We ran MACE-MPA-0 (machine-learned potential) on CoPtIr2Si4 (Pm) and found that its G_Hill is 89.23 GPa, its Hill Young's modulus E_H is 232.8 GPa, its Hill-averaged Poisson ratio is 0.305, its longitudinal sound speed in the polycrystalline material is 5.352 km/s, its polycrystalline transverse sound velocity is 2.837 km/s and its θ_D from elastic constants is 391.1 K. When Fe3Co2Al3 (R3m, no. 160) is calculated with EAM (force field), the G_Hill is 58.17 GPa, the Hill Young's modulus E_H is 152.3 GPa, the elastic modulus C11 is 232.5 GPa, the elastic modulus C12 is 96.49 GPa, the elastic modulus C13 is 75.03 GPa and the elastic modulus C33 is 240.2 GPa. When Ta2NbGe3C6 (P3m1) is calculated with MACE-MPA-0 (machine-learned potential), the G_Hill is 59.10 GPa, the Hill Young's modulus E_H is 160.5 GPa, the elastic modulus C11 is 289.8 GPa, the elastic modulus C12 is 126.9 GPa, the elastic modulus C13 is 143.2 GPa and the elastic modulus C33 is 289.2 GPa. When PtAl5 (P-3m1) (on the lattice of NiAl5) is calculated with MACE-MPA-0 (machine-learned potential), the G_Hill is 40.58 GPa, the Hill Young's modulus E_H is 110.9 GPa, the elastic modulus C11 is 198.2 GPa, the elastic modulus C12 is 117.3 GPa, the elastic modulus C13 is 106.1 GPa and the elastic modulus C33 is 187.7 GPa. We ran PET-OMat-S (machine-learned potential) on Co2AgPd (P21/m, no. 11) and found that its G_Hill is 46.58 GPa, its Hill Young's modulus E_H is 125.6 GPa, its Hill-averaged Poisson ratio is 0.348, its longitudinal sound speed in the polycrystalline material is 4.488 km/s, its polycrystalline transverse sound velocity is 2.167 km/s and its θ_D from elastic constants is 301.6 K. When TiZn2Al5 (C2/m) is calculated with MACE-MPA-0 (machine-learned potential) (remark: doubtful), the G_Hill is 29.55 GPa, the Hill Young's modulus E_H is 79.78 GPa, the Hill-averaged Poisson ratio is 0.350, the longitudinal sound speed in the polycrystalline material is 5.492 km/s, the polycrystalline transverse sound velocity is 2.637 km/s and the θ_D from elastic constants is 355.4 K. We ran MACE-MPA-0+D3(BJ) (machine-learned potential) on HT-CuCN (R3m, no. 160) (on the lattice of AgCN) and found that its G_Hill is 12.77 GPa, its Hill Young's modulus E_H is 29.54 GPa, its elastic modulus C11 is 11.62 GPa, its elastic modulus C12 is 7.38 GPa, its elastic modulus C13 is -9.42 GPa and its elastic modulus C33 is 186.8 GPa. When Lu3Co2Zn (P4/mmm, no. 123) is calculated with HSE06 (remark: doubtful), the G_Hill is 50.41 GPa, the Hill Young's modulus E_H is 121.6 GPa, the elastic modulus C11 is 135.8 GPa, the elastic modulus C12 is 28.73 GPa, the elastic modulus C13 is 43.88 GPa and the elastic modulus C33 is 115.1 GPa. When zircon-type LuVO4 is calculated with PBEsol, the G_Hill is 54.87 GPa, the Hill Young's modulus E_H is 146.4 GPa, the elastic modulus C11 is 268.3 GPa, the elastic modulus C12 is 56.01 GPa and the elastic modulus C13 is 92.80 GPa. We ran PET-OMAD-S (machine-learned potential) on Sc5RhCu4 (P4/mmm) and found that its G_Hill is 42.15 GPa, its Hill Young's modulus E_H is 110.7 GPa, its elastic modulus C11 is 135.1 GPa, its elastic modulus C12 is 82.91 GPa, its elastic modulus C13 is 78.18 GPa and its elastic modulus C33 is 137.2 GPa. We ran MACE-MPA-0 (machine-learned potential) on La3ScAl5Ga6 (F222) and found that its G_Hill is 39.31 GPa, its Hill Young's modulus E_H is 100.5 GPa, its Hill-averaged Poisson ratio is 0.278, its longitudinal sound speed in the polycrystalline material is 4.888 km/s, its polycrystalline transverse sound velocity is 2.709 km/s and its θ_D from elastic constants is 325.8 K. When Fe8Hg (I4/mmm) is calculated with PET-OMat-S (machine-learned potential), the G_Hill is 56.03 GPa, the Hill Young's modulus E_H is 147.4 GPa, the elastic modulus C11 is 172.1 GPa, the elastic modulus C12 is 119.4 GPa, the elastic modulus C13 is 110.1 GPa and the elastic modulus C33 is 174.3 GPa. When CdCu7O8 (P3m1) is calculated with MACE-MPA-0 (machine-learned potential), the G_Hill is 14.52 GPa, the Hill Young's modulus E_H is 41.87 GPa, the elastic modulus C11 is 144.6 GPa, the elastic modulus C12 is 123.2 GPa, the elastic modulus C13 is 97.28 GPa and the elastic modulus C33 is 157.3 GPa. When SrCaNI (R-3m, no. 166) is calculated with PBEsol, the G_Hill is 30.78 GPa, the Hill Young's modulus E_H is 76.83 GPa, the elastic modulus C11 is 99.91 GPa, the elastic modulus C12 is 34.29 GPa and the elastic modulus C13 is 24.63 GPa. When Ba2BiPO6 (Fm-3m, no. 225) is calculated with PBEsol, the G_Hill is 72.78 GPa, the Hill Young's modulus E_H is 188.1 GPa, the Hill-averaged Poisson ratio is 0.292, the longitudinal sound speed in the polycrystalline material is 5.721 km/s and the polycrystalline transverse sound velocity is 3.100 km/s. We ran PBEsol on Ba2SrPbTe4 (P2/m, no. 10) (on the lattice of Ba2SrCaTe4) and found that its G_Hill is 19.84 GPa, its Hill Young's modulus E_H is 50.77 GPa, its Hill-averaged Poisson ratio is 0.280, its longitudinal sound speed in the polycrystalline material is 3.300 km/s and its polycrystalline transverse sound velocity is 1.825 km/s. We ran GFN1-xTB (tight binding) on B4P3Sb (Amm2, no. 38) and found that its G_Hill is 114.1 GPa, its Hill Young's modulus E_H is 272.5 GPa, its Hill-averaged Poisson ratio is 0.194, its Vickers hardness (empirical model) is 17.23 GPa and its longitudinal sound speed in the polycrystalline material is 8.578 km/s. When Pb5MgSe6 (C2/m, no. 12) is calculated with PET-OMat-S (machine-learned potential), the G_Hill is 23.49 GPa, the Hill Young's modulus E_H is 60.31 GPa, the Hill-averaged Poisson ratio is 0.284, the longitudinal sound speed in the polycrystalline material is 3.237 km/s, the polycrystalline transverse sound velocity is 1.778 km/s and the θ_D from elastic constants is 193.0 K. We ran PET-MAD-S 1.6 (machine-learned potential) on CaCu4Sb2 (P42/mnm) and found that its G_Hill is 22.27 GPa, its Hill Young's modulus E_H is 61.07 GPa, its elastic modulus C11 is 88.23 GPa, its elastic modulus C12 is 68.32 GPa, its elastic modulus C13 is 68.92 GPa and its elastic modulus C33 is 137.7 GPa. When Zr2I5F (Amm2) is calculated with r²SCAN+D3(BJ), the G_Hill is 6.92 GPa, the Hill Young's modulus E_H is 17.14 GPa and the Hill-averaged Poisson ratio is 0.239. When Gd2O3 (monoclinic, C2/m) is measured, the shear modulus is 58 GPa (polycrystal, 293 K, zero porosity, read from graph). When Gd2O3 (phase not stated) is measured, the Young's modulus is 124 GPa (ceramic, containing about 2% Tb, sintered at 1500 C). We ran LC-ωPBE on Gd2O3 (P63/mmc) and found that its G_Hill is 57.66 GPa, its Hill Young's modulus E_H is 152.0 GPa, its elastic modulus C11 is 238.1 GPa, its elastic modulus C12 is 140.7 GPa, its elastic modulus C13 is 82.32 GPa and its elastic modulus C33 is 191.8 GPa. We ran MACE-MPA-0+D3(BJ) (machine-learned potential) on MgSn3O4 (P4mm, no. 99) (remark: doubtful: the cell is unstable against strain in DFT) and found that its G_Hill is 18.25 GPa, its Hill Young's modulus E_H is 48.62 GPa, its elastic modulus C11 is 102.6 GPa, its elastic modulus C12 is 85.04 GPa, its elastic modulus C13 is 26.40 GPa and its elastic modulus C33 is 40.90 GPa. We ran MACE-MPA-0 (machine-learned potential) on Ti7Pb4 (R-3m, no. 166) and found that its G_Hill is 22.66 GPa, its Hill Young's modulus E_H is 62.50 GPa, its elastic modulus C11 is 120.8 GPa, its elastic modulus C12 is 68.00 GPa, its elastic modulus C13 is 51.24 GPa and its elastic modulus C33 is 203.8 GPa. When Ba2Cu2PBiO (Cm, no. 8) is calculated with SevenNet-0 (machine-learned potential), the G_Hill is 16.38 GPa, the Hill Young's modulus E_H is 41.75 GPa, the Hill-averaged Poisson ratio is 0.275, the longitudinal sound speed in the polycrystalline material is 2.937 km/s, the polycrystalline transverse sound velocity is 1.637 km/s and the θ_D from elastic constants is 184.3 K. We ran PBEsol+D3(BJ) on Cs2AuAs (Cmcm, no. 63) (remark: doubtful: it relaxed to a cell whose proportions differ from the given one's by over 8%) and found that its G_Hill is 11.60 GPa, its Hill Young's modulus E_H is 30.77 GPa, its Hill-averaged Poisson ratio is 0.327, its longitudinal sound speed in the polycrystalline material is 2.519 km/s, its polycrystalline transverse sound velocity is 1.278 km/s and its θ_D from elastic constants is 135.1 K. We ran PET-OMat-S (machine-learned potential) on Fe3Al2Ga (P-3m1, no. 164) and found that its G_Hill is 70.55 GPa, its Hill Young's modulus E_H is 185.6 GPa, its elastic modulus C11 is 296.4 GPa, its elastic modulus C12 is 116.4 GPa, its elastic modulus C13 is 86.33 GPa and its elastic modulus C33 is 334.7 GPa. When ThTeF2 (Pmmn, no. 59) is calculated with r²SCAN, the G_Hill is 41.63 GPa, the Hill Young's modulus E_H is 109.6 GPa, the Hill-averaged Poisson ratio is 0.317, the longitudinal sound speed in the polycrystalline material is 4.281 km/s and the polycrystalline transverse sound velocity is 2.217 km/s. When In4GaPAs4 (Imm2, no. 44) is calculated with r²SCAN, the G_Hill is 32.61 GPa, the Hill Young's modulus E_H is 83.13 GPa, the Hill-averaged Poisson ratio is 0.275, the Vickers hardness (empirical model) is 4.925 GPa and the longitudinal sound speed in the polycrystalline material is 4.433 km/s. We ran PET-MAD-S 1.6 (machine-learned potential) on Al4GaP5 (I-4, no. 82) (on the lattice of Al4GaAs5) and found that its G_Hill is 43.32 GPa, its Hill Young's modulus E_H is 101.6 GPa, its elastic modulus C11 is 101.9 GPa, its elastic modulus C12 is 22.63 GPa, its elastic modulus C13 is 30.51 GPa and its elastic modulus C33 is 94.23 GPa. When Ti2CoAl3 (Cmmm, no. 65) is calculated with MACE-MPA-0 (machine-learned potential), the G_Hill is 62.92 GPa, the Hill Young's modulus E_H is 163.8 GPa, the Hill-averaged Poisson ratio is 0.301, the longitudinal sound speed in the polycrystalline material is 7.128 km/s, the polycrystalline transverse sound velocity is 3.800 km/s and the θ_D from elastic constants is 512.9 K. We ran PET-OMat-S (machine-learned potential) on Fe5Tl (P4/mmm, no. 123) and found that its G_Hill is 39.02 GPa, its Hill Young's modulus E_H is 104.1 GPa, its elastic modulus C11 is 159.4 GPa, its elastic modulus C12 is 97.14 GPa, its elastic modulus C13 is 92.82 GPa and its elastic modulus C33 is 100.8 GPa. When ScMn2Ga4 (I4/mmm) is calculated with HSE06 (remark: doubtful), the G_Hill is 43.48 GPa, the Hill Young's modulus E_H is 108.0 GPa, the elastic modulus C11 is 144.2 GPa, the elastic modulus C12 is 67.20 GPa, the elastic modulus C13 is 26.38 GPa and the elastic modulus C33 is 113.3 GPa.